Computed values

Al3In3SeSTe4 (space group #8) was studied in HSEsol (remark: doubtful: it includes the strain energy of another functional's geometry), where its energy of mixing from In3Al3S2Te4 and In3Al3Se2Te4 in the Cm structure equals 0.193 meV/atom.